Calculated properties

HSE06 ΔSCF on r2SCAN+rVV10 geometries predicts that a surface Hf atom (bonded to 6 O, and to Br of the adsorbate; 1.6 Å below the adsorbate-free surface's top heavy atom; one of 3 alike) beside intact adsorbed HfBr4 on hydroxylated monoclinic HfO2(-111), with 2.3 terminal OH and 2.3 bridging OH per nm² (coverage 0.76 per nm²) (remark: its lab check passed, but had no case like this; at best metastable, as a reacted form is lower; a bond of the surface opens; less sure for a transition metal in a compound) has a Hf 4f7/2 relative binding energy (substrate line set to zero) of 0.14 eV.